HF-covered hexagonal La₂O₃(0001) (7.5 HF per nm², starting from the bare surface), removal of one surface atom as H2O(g), A = 1.20 nm² per surface cell; HSE06//r2SCAN+rVV10 (remark: not checked against measurements; a rebuilt layer, which a real surface needn't reach; an upper bound); ΔE_removal at the most favorable site found, with any ligands drawn from the surface 2.29 eV
4H-SiC, defect pair of a F-for-C substitution and a Ti-for-Si substitution, 4H polytype, charge 0, spin 1/2, on the hexagonal site of Si and the quasi-cubic site of C, about Cs symmetry, nucleus: Si with 4 C at 1.88 to 1.90 Å, 5.21 Å from the atom with the most spin, mean of 2 alike; PBEsol on HSE06 geometries; spin density integrated over the atom's Voronoi cell 0.014 electrons
β-Ga₂O₃ in C2/m, No. 12, O self-interstitial, M_tot = 1 μ_B at q = -1, M_tot = 0 μ_B at q = -2, metastable state at q = -2; DD-r2SCAN (remark: one charge is never the lowest (negative U); the host also self-traps holes; such values missed their lab check); E_em for hole capture at q = -2 (vertical, if radiative) 1.63 eV
the aqueous cleavage of the Sn-O bond of Sn(OH)3-OSn(OH)3 (a cluster model of SnO2) by HF, 6 further explicit waters, etchant at 1 mol/L, a path on which the metal first binds the new group; r2SCAN-D4/SMD//B3LYP-D4 (remark: this method missed its lab check; the vibrations don't confirm a saddle; the metal has fewer neighbors than in many solids, so may react far more easily than its film; the metal may hold too few waters; ωB97M-V's barriers on metals are below measured ones; forms with a further bridge, which can be much lower, were left out); free energy of activation ΔG_act (25 °C, max. rise from reactants or any prior minimum) 55.5 kJ mol⁻¹; log10 of the reaction rate per bond in 1/s from the Eyring equation at 25 °C with 1 M etchant 3.1
amorphous GeSe, one H2 molecule, at one cell's bottleneck, centred 2.4 Å from the nearest atom of the undisturbed glass, closest contact H to Se 2.49 Å, at the transition state; r2SCAN+rVV10 (remark: a learned potential made the glass; the top is approximate, as no saddle converged); maximum guest harmonic frequency in the frozen-host approximation 4260 1/cm; guest harm. vib. freq. (2nd highest, glass fixed) 570 1/cm; rigid-host harmonic frequency ω of guest mode 3 (in descending order of frequency) 370 1/cm; harmonic vibrational frequency of the guest's 4th highest mode with the glass atoms frozen 330 1/cm; harmonic vibrational frequency of the guest's 5th highest mode with the glass atoms frozen 230 1/cm
insertion reaction HfI₄ + GeH₂ → Hf(GeH₂I)I₃ in the gas phase; ωB97X-D3(BJ) (remark: the bond is only partly broken in the product); Hf–I distance in the product (broken bond) 2.88 Å; residual Hf···I Mayer bond order in the product after cleavage of that bond 0.60; length of the newly formed Hf–Ge bond in the product 2.68 Å; product Mayer bond order for the newly created Hf–Ge bond 0.79; length of the newly formed Ge–I bond in the product 2.63 Å; product Mayer bond order for the newly created Ge–I bond 0.75
rhombohedral Bi2Se3 in R-3m, As on Se's site, on the 6c site with 3 Bi neighbours at a mean 2.85 Å, with the pure elements as reservoirs; rev-vdW-DF2 with HSE06 band edges (remark: not checked against measurements); formation energy with the Fermi level at midgap 1.14 eV; most stable charge state with the Fermi level at midgap -1 e
the reaction Rh(C2H4)2(Cp)* → Rh(cyclo[CCHCHCHCH])(C2H4)2* + H* on Rh(211) precovered with 7.9 O per nm², 1.78 nm² cell; rev-vdW-DF2 (remark: this method missed its lab check on clean surfaces' barriers; the layer rearranges into a higher form than its reference, and a lower one may exist; an adsorbate's ring lies on the surface, and has nearly left its metal; an adsorbed state may be short-lived; the barrier may be too high, as the path starts above the reactants' lowest state); energy barrier for the surface reaction from the adsorbed initial state 1.03 eV
O₂ on the GaN(101̄0) surface, terminated by F on the outermost Ga and H on the outermost N, one per atom, coverage 1.01 per nm², reacted: split into NOH (with NH from the surface, unbound) and O (on Ga), 1 O-O bond opened; r2SCAN+rVV10 (remark: not checked against measurements; other products may be lower); energy of reactive adsorption from the gas phase, negative for exothermic adsorption -1.06 eV
V₂AlC in P6₃/mmc, No. 194, Os-for-C substitution; r2SCAN; magnetic moment on the Os atom 0 μB; defect relaxation volume 21.4 Å3; shortest osmium-vanadium distance 2.21 Å; shortest osmium-aluminum distance 2.71 Å
diamond cubic Si in Fd-3m, S on Si's site, charge +1, spin 1/2, about Td symmetry, nucleus: Si with 4 Si at 2.36 Å, 6.59 Å from the atom with the most spin, mean of 12 alike; HSE06; spin density integrated over the atom's Voronoi cell 0.000 electrons
dimerized 2×1 (100) surface of Si₀.₅Ge₀.₅ with one hydrogen atom chemisorbed on each dimer atom, band of the Ge-H stretch of GeH bonded to Ge and two Si (one mode per cell) at the reacting site before the step Si-H* + Hf(NEtMe)4 → Si-Hf(NEtMe)3* + HNEtMe, A_cell = 1.2 nm²; PBEsol (remark: one random arrangement of the alloy); avg. bond length (stretching bonds) 1.547 Å
O vacancy with 2 La substituting for 2 neighboring Hf near the a-HfO₂/a-InGaZnO₄ interface, z = 5.7 Å into amorphous HfO₂, with z = 0 at interface 1; r2SCAN (remark: one site in one model; a lower structure may be missing; not checked against measurements); passivation reaction energy (negative if exothermic) exchanging atoms with double hcp La and hcp Hf (Fermi level at mid-gap of amorphous InGaZnO4) 3.34 eV
elementary step HCOOH* → COOH* + H* on Cl-covered Ir(111) with 7.8 preadsorbed Cl atoms per nm², lateral cell area: 1.03 nm²; rev-vdW-DF2 (remark: not checked against measurements; the layer rearranges into a higher form than its reference, and a lower one may exist; the search may have missed a lower arrangement of the layer); surface reaction energy ΔE, each adsorbate in its own cell -0.28 eV
amorphous multicomponent oxide with In, Ga and Zn cations in a mole ratio of 1:3:2, O atom (bonded to 1 In and 2 Ga; 3.51 Å from the defect) at interstitial H (charge +1; as a hydroxyl; nearest metals Zn at 2.3 Å, In at 2.6 Å, Ga at 2.8 Å, Zn at 2.9 Å and Ga at 2.9 Å); r2SCAN (remark: such values missed their lab check; a learned potential made the glass; includes a lasting rearrangement of the glass); ¹⁷O QCC (C_Q) 4.89 MHz; asymmetry parameter η of the electric field gradient tensor 0.37
a-InGaZnO₄ functionalized with OH at 6.9 groups/nm², surface Zn atom (bonded to 4 O; 2.5 Å below the adsorbate-free surface's top heavy atom; one of 2 alike) beside the adsorbed product of the step O-InCl2* + H2O → O-InCl(OH)* + HCl (earlier: InCl3 monomer binds at O-H and loses Cl as HCl), coverage = 0.86/nm2; r2SCAN on r2SCAN+rVV10 geometries (remark: one small patch, and a learned potential made the glass; the surface is metastable, as it has a lower form; the product may have lower forms); Bader charge on Zn in the ground state 1.30 e; q_Bader(Zn) with the core hole (hole charge included) 1.91 e; full span of initial-state Zn 2p3/2 XPS shifts within the set of like atoms (highest − lowest) 0.10 eV